First-principles data

In3AuPtSc3 (space group P-6, #174); DFT-r2SCAN; volume per atom 20.7 Å3/atom
SnAu2Tb2 (space group P4/mbm, #127); DFT-r2SCAN; n(Tb 5d) per atom summed over filled states 2.2; occupied Tb 5d band center relative to the Fermi level -2.86 eV; n(Au 5d) per atom summed over filled states 9.5; occupied Au 5d band center relative to the Fermi level -5.32 eV; n(Sn 5s) per atom summed over filled states 1.5; occupied Sn 5s band center relative to the Fermi level -7.51 eV
Cd2Li2SbP (space group R3m, #160); DFT-r2SCAN; E(VB) − E(VB−1) 0.00 eV
IrTlNa2Cl8 (space group P2/m, #10); r2SCAN+rVV10; effective mass of electrons in the [101] direction 0.59 mₑ; electron effective mass along b 1.9 mₑ; electron effective mass along an axis tilted 3 degrees from [10−1] 22 mₑ
Ir4La8Ba (space group C2/m, #12); DFT-r2SCAN; mean Bader effective charge QB of Ba 0.44 e; mean Bader effective charge QB of La 1.04 e; mean Bader effective charge QB of Ir -2.18 e
Na4Ga2S5 (space group P21/c); DFT-r2SCAN; r2SCAN band gap without spin-orbit coupling 3.21 eV
WKO2F3 (space group Imma, #74); DFT-r2SCAN; electron effective mass for density of states calculations 7.5 mₑ; effective density of states at the conduction band edge at 300 K 5.1e+20 cm^-3; CB1–CB2 separation 0.04 eV; hole effective mass 3.9 mₑ; mh* (DOS) 11 mₑ; NV (300 K) 8.6e+20 cm^-3
Mn8MoHf3 (space group P1, #1); DFT-r2SCAN; principal EFG component Vzz at the Mo site -2.29 ×10²¹ V/m²; Mo-site field-gradient asymmetry parameter 0.87; Mo NQCC (absolute value) 1.22 MHz; maximum molybdenum nuclear quadrupole resonance (NQR) frequency 0.329 MHz